compound	symmetry	theory	result
tinaksite (K2NaCa2TiSi7O19(OH))	-	r2SCAN meta-GGA	elastic constant (C44) 28.8 GPa; elastic constant (C55) 36.8 GPa; elastic constant (C66) 38.2 GPa; elastic constant (C14) -7.1 GPa; elastic constant (C15) 5.6 GPa; elastic constant (C16) -1.9 GPa
strontium magnesium vanadium oxide (SrMg2V2O8)	I4_1cd	r2SCAN meta-GGA	gap slope with pressure 12.4 meV/GPa; computed gap slope with log volume -1.12 eV; computed least direct gap slope with log volume -1.29 eV; hydrostatic bulk modulus 90.4 GPa